Simulation summary

Within DFT (r2SCAN), Hf-site Bi in monoclinic hafnium(IV) oxide (spin magnetic moments of 0 and 1 μB in charge states +1 and 0, respectively) (remark: one charge is never the lowest (negative U); the host also self-traps holes; such energies were too low in their lab check) is found to have a vertical photoluminescence energy for hole capture at charge 0 of 0.47 eV and a vertical optical ionization energy, hole to the valence band, initial charge state +1 of 2.40 eV.